With MS2, we obtain for cubic ordered Cd0.25Zn0.75O [P-43m, no. 215] (remark: doubtful: it includes the strain energy of another functional's geometry) a ΔE_f of -1.23 eV per atom.

Calculations on tetragonal CSiGe2 [P-4m2, no. 115] with DFT (LDA) yield a ΔE_f of 0.52 eV per atom.

With DFT (r2SCAN), we obtain for orthorhombic HfZrTi2N4 [Cmmm, no. 65] a ΔE_f of -1.88 eV per atom.

Calculations on rhombohedral VNbCN [R3m, no. 160] with DFT (PBE) yield a ΔE_f of -0.78 eV per atom.

Calculations on trigonal TiRuCN [P3m1, no. 156] with MACE-MPA-0 (machine-learned potential) yield a ΔE_f of -0.37 eV per atom.

Calculations on cubic La3PbTe4 [Pm-3m, no. 221] with PET-OMAD-S (machine-learned potential) yield a ΔE_f of -1.13 eV per atom.

With DFT (PBEsol), we obtain for α-BeSO4 a ΔE_f of -1.96 eV per atom. In experiments on it, the formation enthalpy is -1196 kJ/mol (298 K).

With PET-OMAD-S (machine-learned potential), we obtain for cubic Y2TlAg [Fm-3m, no. 225] a ΔE_f of -0.42 eV per atom.